Calculated properties

When neutral V_{Zn} in RhZnSb (space group F-43m) (24-atom cell) is calculated with r²SCAN, the density of states within about 0.4 eV of the Fermi level is 0.522 states/eV per atom.

When Rh5Sn (space group Cmmm) is calculated with GGA-PBEsol, the formation energy is -0.2 eV/atom.

We ran PET-OMat-S (machine-learned potential) on CoGe2(101) surface (space group I4/mcm) (9.4 Å film) and found that its surface energy is 0.9 J/m2.

We ran HSE06 on Au3Ag6In2 (space group C2/m) and found that its density of states within about 0.4 eV of the Fermi level is 0.237 states/eV per atom.

When neutral V_{Sn} (10-fold site) in Ni3Sn4 (space group R-3m) (28-atom cell) is calculated with HSE06, the density of states within about 0.4 eV of the Fermi level is 0.339 states/eV per atom.

We ran r²SCAN on ordered Hf0.5Zr0.25Ti0.25N (space group R-3m) and found that its density of states within about 0.2 eV of the Fermi level is 0.333 states/eV per atom.

When Os3O6BrCl5 (space group Fmm2) is calculated with rev-vdW-DF2 (remark: doubtful: it relaxed to a cell whose proportions differ from the given one's by over 8%), the formation energy is -0.8 eV/atom.

When Hf3Pt2PdZnIn2(010) surface (space group Amm2) (6.4 Å film) is calculated with r²SCAN, the calculated band gap is 0.0 eV.